[SevenNet-l3i5 (machine-learned potential)] Y₄MnRe₅Ni₂Si₈ in I4̄2m, No. 121: modulus of rigidity (Hill average) = 47.50 GPa, E_Hill = 129.1 GPa, max. Γ phonon freq. (computed cell) = 442.4 cm-1, mixing enthalpy with respect to P4̄m2 Y₂Mn₃NiSi₄ and P4̄m2 Y₂Re₃NiSi₄ = -0.679 meV per atom, Poisson's ratio (Hill) = 0.358, aggregate compressional wave velocity VP = 5.063 km s⁻¹
[HSEsol] LaTlI in P3̄m1, No. 164, sheet, 2 ML: electron affinity χ = 3.63 eV
[DFT-LDA] MnAg₃S₄ in I4̄2m, No. 121, (1 0 0) surface, slab thickness = 5.6 Å: electron affinity χ = 5.25 eV
[GGA-PBEsol] Mg₃Ag₂Al₇ in R3̄m, No. 166, substitutional Si impurity at the Al site (Si_Al) (7-fold site), site fraction 1/28: energy of substitution = 0.17 eV
[r2SCAN+SOC] LaYGaAl in F4̄3m, No. 216, neutral missing Y atom (v_Y), 32-atom simulation cell, with respect to the elemental phases (remark: doubtful: it includes the strain energy of another functional's geometry): formation enthalpy = 2.38 eV
[DFT-LDA] Pd₃TeS₂ in R32, No. 155 (remark: doubtful: it includes the strain energy of another functional's geometry): enthalpy of formation = -0.29 eV atom⁻¹
[HSE] Hf₄C₃N, (110) film, approx. thickness: 11 Å, orientation: {100} (parent cubic basis), substitution: Si for outermost C: calculated VBM–CBM gap = 0.00 eV
[HSEsol] VIr₃ in Pm3̄m, No. 221, substitutional Cu impurity at the vanadium site (Cu_V), site fraction 1/8: density of states within about 0.4 eV of the Fermi energy = 0.439 states/eV per atom
[TM] SrNi₂Ge in P6₃/mmc, No. 194: density of states within about 0.4 eV of the Fermi energy = 0.623 states/eV per atom
[HSE] HfSn2GeO8 in Cmmm, (100) surface, 9.9 Å film: average distance from each atom to its closest neighbor = 1.954 Å, z_max − z_min of the slab's atomic positions = 9.056 Å, min. internuclear distance = 1.804 Å
[GGA-PBEsol] MnFe₄ in R3̄m, No. 166: cell volume per atom = 10.8 Å³/atom
[r²SCAN] Pt₂Ni₃ in I4/mmm, No. 139, (1 0 1) surface, slab thickness = 7.9 Å: work function Φ = 4.73 eV